Computed values

formula, symmetry, system, functional, remark, result
zinc-blende GaAs, "F-43m, #216", "B_Ga-V_As, charge +1, atom: As with 1 B at 2.05 Å and 3 Ga at 2.51 to 2.52 Å, 2.1 Å from the defect", r2SCAN ΔSCF, such values missed their lab check; one k-point can split like atoms by about 0.3 eV, "As 3d core-electron binding energy shift (ΔCEBE) relative to the pristine lattice 0.54 eV; As 3d BE shift due to initial-state effects, relative to the perfect lattice 0.53 eV; final-state relaxation contribution to the As 3d BE shift from the perfect-lattice value 0.01 eV"
Al2O3 on arsenic-terminated (001) In0.5Ga0.5As, -, "As atom (bonded to 1 Ga at 2.46 Å, 1 Al at 2.51 Å and 1 In at 2.69 Å; 0.0 Å from the defect's centre; 0.8 Å into the In0.5Ga0.5As from the interface) at an As dangling bond (backed by one Al, one Ga and one In) (charge -1; 0.8 Å into the In0.5Ga0.5As from the interface) in a stack", PBEsol ΔSCF on HSE06 geometries, atoms' shifts narrowly missed their lab check; one small model of the interface; the alloy is an ordered stand-in, "shift in the arsenic 3d core-electron binding energy from its mean inside the pristine In0.5Ga0.5As -0.55 eV; arsenic 3d chemical shift excluding final-state screening, referred to the average photoemission line inside the In0.5Ga0.5As without the defect -0.58 eV; core-hole relaxation part of the As 3d chemical shift with respect to the mean line inside the defect-free In0.5Ga0.5As 0.03 eV"